Simulation summary

compound; space group; case; method; remark; result
delta′-LiAl3; Pm-3m; (111) surface, 11.6 Å film; GGA-PBE; doubtful; mean density of states in a window of roughly ±0.2 eV centred on EF 0.395 states/eV per atom
Fe3Co2Al; P4/mmm; -; GGA-PBEsol; -; frequency of the lowest Γ-point optical mode (negative values denote imaginary frequencies) 145.2 cm⁻¹
AlBP2; Imm2; -; PET-OMat-S (machine-learned potential); doubtful: it includes the strain energy of another functional's geometry; formation enthalpy -0.06 eV atom⁻¹
HfTiSi2Ge2; P2; -; MS2; -; mean density of states in a window of roughly ±0.4 eV centred on EF 0.334 states/eV per atom